DFT results

| compound | system | functional | remark | result |
|---|---|---|---|---|
| reaction of the In2O3 model cluster In(OH)2(H2O)-OIn(OH)2(H2O) with HF2⁻ and NH4⁺ in water that breaks the In–O bond | extra explicit H2O: 3, etchant: 1 M and pre-associated, path: alternative to the lowest found, first step: metal binds the incoming group | ωB97M-V/C-PCM//B3LYP-D4 | this method missed its lab check; the metal has fewer neighbors than in many solids, so may react far more easily than its film; the metal may hold too few waters; ωB97M-V's barriers on metals are below measured ones; forms with a further bridge, which can be much lower, were left out | largest free energy barrier at 25 °C measured from the reactants or any preceding minimum 63.2 kJ mol⁻¹ |
| the aqueous cleavage of the Si-O bond of Si(OH)3-OSiH3 (a cluster model of SiO2) by F⁻ | 6 further explicit waters, etchant at 1 mol/L, associative path | ωB97M-V/SMD//B3LYP-D4 | this method missed its lab check | largest free energy barrier at 25 °C measured from the reactants or any preceding minimum 56.9 kJ mol⁻¹; log10 of the Eyring rate constant per bond (s⁻¹) at 25 °C and 1 M etchant 2.8; Eyring log(k_2/M⁻¹ s⁻¹) per bond at 25 °C and infinite dilution 2.8 |
| aqueous Ga(OH)2(H2O)-AsH2 + HBr reaction (Ga–As cleavage, GaAs cluster model) | with 3 extra waters treated explicitly, 1 mol L⁻¹ preassembled etchant, metal first coordinates the incoming group | PBE0-D3(BJ)/SMD//B3LYP-D4 | this method missed its lab check; the metal has fewer neighbors than in many solids, so may react far more easily than its film; the metal may hold too few waters; ωB97M-V's barriers on metals are below measured ones | largest free energy barrier at 25 °C measured from the reactants or any preceding minimum 68.9 kJ mol⁻¹; log₁₀(k_TST/s⁻¹) per bond (25 °C, [preassociated etchant] = 1 M) 0.7 |
| breaking of the silicon-silicon bond in Si(OH)3-SiH3 (a molecular model of silicon) by the F⁻ ion in water | 1 further explicit water, etchant at 1 mol/L, associative path | ωB97M-V/SMD//B3LYP-D4 | this method missed its lab check; with so few waters the separated reactants lie too high, so the etchant seems too reactive | largest free energy barrier at 25 °C measured from the reactants or any preceding minimum 15.8 kJ mol⁻¹; log10 of the Eyring rate constant per bond (s⁻¹) at 25 °C and 1 M etchant 10.0 |
| aqueous cleavage of the Sb-O bond of Sb(OH)2-OSb(OH)2 (a cluster model of the native oxide of a III-V compound of Sb) by F⁻ | explicit solvation by 3 further H2O, 1 mol dm⁻³ etchant, associative mechanism as an alternative to the lowest route found | ωB97M-V/C-PCM//B3LYP-D4 | this method missed its lab check; rough, as a constrained structure stands in for a saddle | largest free energy barrier at 25 °C measured from the reactants or any preceding minimum 49.7 kJ mol⁻¹ |
| aqueous cleavage of the Si-O bond of Si(OH)2-O in the ring Si(OH)2O(Si(OH)2O)2 (a cluster model of strained SiO2) by HF with H3O⁺ | 1 M pre-complexed etchant, +3 explicit H2O, associative route | r²SCAN-D4/SMD//B3LYP-D4 | this method missed its lab check | largest free energy barrier at 25 °C measured from the reactants or any preceding minimum 45.0 kJ mol⁻¹; log₁₀(k_TST/s⁻¹) per bond (25 °C, [preassociated etchant] = 1 M) 4.9 |
| the aqueous cleavage of the Ge-Cl bond of Ge(OH)3-Cl by OH⁻ | 3 further explicit waters, etchant at 1 mol/L, associative path | ωB97M-V/C-PCM//B3LYP-D4 | this method missed its lab check | largest free energy barrier at 25 °C measured from the reactants or any preceding minimum 31.3 kJ mol⁻¹; log10 of the Eyring rate constant per bond (s⁻¹) at 25 °C and 1 M etchant 7.3 |
| aqueous-phase silicon–nitrogen bond hydrolysis assisted by H3PO4 in silicon nitride modeled as the Si(NH2)2F-NHSiH3 cluster | explicit solvation by 3 further H2O, 1 mol dm⁻³ etchant, associative mechanism as an alternative to the lowest route found | ωB97M-V/C-PCM//B3LYP-D4 | this method missed its lab check; ωB97M-V's Si-N barriers are far below those from measured etch rates | largest free energy barrier at 25 °C measured from the reactants or any preceding minimum 91.2 kJ mol⁻¹ |
| the aqueous cleavage of the Si-O bond of Si(OH)2F-OSiH3 (a cluster model of SiO2) by HF with acetic acid | 3 further explicit waters, etchant at 1 mol/L, its parts already together, associative path | LC-ωPBE-D3(BJ)/SMD//B3LYP-D4 | this method missed its lab check | largest free energy barrier at 25 °C measured from the reactants or any preceding minimum 45.6 kJ mol⁻¹; log₁₀(k_TST/s⁻¹) per bond (25 °C, [preassociated etchant] = 1 M) 4.8 |
| the aqueous cleavage of the Si-F bond of Si(OH)3-F by water (helped by NH4⁺) | 3 further explicit waters, etchant at 1 mol/L, associative path | PBE0-D3(BJ)/SMD//B3LYP-D4 | this method missed its lab check | largest free energy barrier at 25 °C measured from the reactants or any preceding minimum 72.1 kJ mol⁻¹; log10 of the Eyring rate constant per bond (s⁻¹) at 25 °C and 1 M etchant 0.2 |
| aqueous cleavage of the B-O bond of [B(OH)3-OSiH3]⁻ (a cluster model of borosilicate glass) by acid hydrolysis with H3O⁺ | 3 additional explicit water molecules, 1 M etchant, dissociative pathway | LC-ωPBE-D3(BJ)/SMD//B3LYP-D4 | this method missed its lab check | largest free energy barrier at 25 °C measured from the reactants or any preceding minimum 32.6 kJ mol⁻¹; log10 of the Eyring rate constant per bond (s⁻¹) at 25 °C and 1 M etchant 7.1 |
| aqueous cleavage of the Sb-O bond of Sb(OH)2-OSb(OH)2 (a cluster model of the native oxide of a III-V compound of Sb) by water | 3 additional explicit water molecules, pure water, associative pathway, not the lowest one found | ωB97M-V/SMD//B3LYP-D4 | this method missed its lab check; rough, as a constrained structure stands in for a saddle | largest free energy barrier at 25 °C measured from the reactants or any preceding minimum 86.0 kJ mol⁻¹ |
| cleavage of the Si–N bond of the silicon nitride cluster model Si(NH2)3-NHSi(NH2)3 by H3PO4 in aqueous solution | explicit solvation by 3 further H2O, 1 mol dm⁻³ etchant, by an associative mechanism | r²SCAN-D4/SMD//B3LYP-D4 | this method missed its lab check; probably overstates the barrier, as another protonated group would leave first; ωB97M-V's Si-N barriers are far below those from measured etch rates | largest free energy barrier at 25 °C measured from the reactants or any preceding minimum 27.0 kJ mol⁻¹; log10 of the Eyring rate constant per bond (s⁻¹) at 25 °C and 1 M etchant 8.1 |
| Ge–O bond cleavage in GeH(GeH3)2–OH (germanium cluster model) by HF in aqueous solution | 1 M etchant, 3 more waters treated explicitly, direct channel with no intermediate adduct, distinct from the lowest-lying path found | r²SCAN-D4/SMD//B3LYP-D4 | this method missed its lab check | largest free energy barrier at 25 °C measured from the reactants or any preceding minimum 57.3 kJ mol⁻¹ |
| OH⁻ attack on a Zr(OH)3-OZr(OH)3 cluster representing ZrO2 with Zr–O bond rupture in aqueous medium | extra explicit H2O: 3, etchant: 1 mol/L, reaction type: hydrolysis | LC-ωPBE-D3(BJ)/SMD//B3LYP-D4 | this method missed its lab check; the metal has fewer neighbors than in many solids, so may react far more easily than its film; the metal may hold too few waters; ωB97M-V's barriers on metals are below measured ones; forms with a further bridge, which can be much lower, were left out | largest free energy barrier at 25 °C measured from the reactants or any preceding minimum 49.7 kJ mol⁻¹; log10 of the Eyring rate constant per bond (s⁻¹) at 25 °C and 1 M etchant 4.1 |
| Si-Cl bond breaking in Si(OH)3-Cl (etch species: HF2⁻, solvent: water) | 1 M etchant, 3 more waters treated explicitly, direct channel with no intermediate adduct, distinct from the lowest-lying path found | PBE0-D3(BJ)/SMD//B3LYP-D4 | this method missed its lab check | largest free energy barrier at 25 °C measured from the reactants or any preceding minimum 40.1 kJ mol⁻¹ |
| aqueous cleavage of the Ge-O bond of GeH(GeH3)2-OH (a cluster model of germanium) by HF2⁻ | explicit solvation by 3 further H2O, 1 mol dm⁻³ etchant, associative mechanism as an alternative to the lowest route found | LC-ωPBE-D3(BJ)/SMD//B3LYP-D4 | this method missed its lab check; rough, as a constrained structure stands in for a saddle | largest free energy barrier at 25 °C measured from the reactants or any preceding minimum 52.8 kJ mol⁻¹ |
| aqueous Si-N bond scission in Si(NHSiH3)2(NH2)-NHSiH3 (a cluster representing silicon nitride) by HF in the presence of H3O⁺ | 1 M pre-complexed etchant, +3 explicit H2O, associative route | r²SCAN-D4/SMD//B3LYP-D4 | this method missed its lab check; probably overstates the barrier, as another protonated group would leave first; ωB97M-V's Si-N barriers are far below those from measured etch rates | largest free energy barrier at 25 °C measured from the reactants or any preceding minimum 33.1 kJ mol⁻¹; log₁₀(k_TST/s⁻¹) per bond (25 °C, [preassociated etchant] = 1 M) 7.0 |
| aqueous-phase cleavage of the Si(OH)2-Si backbond by HF on an edge of the H-capped Si10 cage model of Si(100) | explicit solvation by 3 further H2O, 1 mol dm⁻³ etchant, by an associative mechanism | LC-ωPBE-D3(BJ)/SMD//B3LYP-D4 | this method missed its lab check; the vibrations don't confirm a saddle | largest free energy barrier at 25 °C measured from the reactants or any preceding minimum 78.9 kJ mol⁻¹; log10 of the Eyring rate constant per bond (s⁻¹) at 25 °C and 1 M etchant -1.0 |
| aqueous-phase scission of the germanium–silicon bond in Ge(SiH3)(OH)2-SiH3 (a molecular model for SiGe) by the F⁻ ion | explicit solvation by 6 further H2O, 1 mol dm⁻³ etchant, associative mechanism as an alternative to the lowest route found | PBE0-D3(BJ)/SMD//B3LYP-D4 | this method missed its lab check; rough, as a constrained structure stands in for a saddle; ωB97M-V's barriers for Ge and SiGe are far above those from measured etch rates | largest free energy barrier at 25 °C measured from the reactants or any preceding minimum 123.9 kJ mol⁻¹ |
| aqueous-phase silicon–nitrogen bond hydrolysis assisted by H3PO4 in silicon nitride modeled as the Si(NHSiH3)F2-NHSiH3 cluster | explicit solvation by 3 further H2O, 1 mol dm⁻³ etchant, by an associative mechanism | r²SCAN-D4/SMD//B3LYP-D4 | this method missed its lab check; ωB97M-V's Si-N barriers are far below those from measured etch rates | largest free energy barrier at 25 °C measured from the reactants or any preceding minimum 60.4 kJ mol⁻¹; log10 of the Eyring rate constant per bond (s⁻¹) at 25 °C and 1 M etchant 2.2 |
| the aqueous cleavage of the Si-H bond of SiH2(GeH3)-H (a cluster model of SiGe) by F⁻ | 3 further explicit waters, etchant at 1 mol/L, associative path | LC-ωPBE-D3(BJ)/SMD//B3LYP-D4 | this method missed its lab check | largest free energy barrier at 25 °C measured from the reactants or any preceding minimum 120.2 kJ mol⁻¹; log10 of the Eyring rate constant per bond (s⁻¹) at 25 °C and 1 M etchant -8.3 |
| HF2⁻ attack on a Ge(SiH3)(OH)2-SiH3 cluster representing SiGe with Ge–Si bond rupture in aqueous medium | 1 further explicit water, etchant at 1 mol/L, associative path | ωB97M-V/SMD//B3LYP-D4 | this method missed its lab check; rough, as its top isn't a saddle; with so few waters the separated reactants lie too high, so the etchant seems too reactive; ωB97M-V's barriers for Ge and SiGe are far above those from measured etch rates | largest free energy barrier at 25 °C measured from the reactants or any preceding minimum 129.8 kJ mol⁻¹; log10 of the Eyring rate constant per bond (s⁻¹) at 25 °C and 1 M etchant -9.9; Eyring log(k_2/M⁻¹ s⁻¹) per bond at 25 °C and infinite dilution -9.9 |
| aqueous Si(OH)F2-CH2SiH3 + H3O⁺ acid hydrolysis reaction (Si–C cleavage, cluster model of SiC or SiCO) | explicit solvation by 3 further H2O, 1 mol dm⁻³ etchant, by an associative mechanism | PBE0-D3(BJ)/SMD//B3LYP-D4 | this method missed its lab check; probably too high, as the hydronium must stay beside the bond | largest free energy barrier at 25 °C measured from the reactants or any preceding minimum 184.3 kJ mol⁻¹; log10 of the Eyring rate constant per bond (s⁻¹) at 25 °C and 1 M etchant -19.5 |